r2SCAN+rVV10 predicts that K2CdRuCl6 (Fm-3m) has a net moment of 0.00 μB per atom.
GW (G₀W₀@r2SCAN) gives LaEr3S6 (P21/m) (remark: 4f levels left out) a computed band gap of 2.33 eV.
vdW-DF-cx predicts that vacancy-ordered double perovskite Cs2HfI6 has an energy of formation of -1.29 eV per atom.
DFT-PBE gives EuAu2Al2 (I4/mmm) a largest atomic moment of 6.75 μB, a magnetisation of 0.00 T, a size of the spin polarisation at Fermi level of 0.0 % and a lead of parallel spins over the best other order of -5 meV per magnetic atom.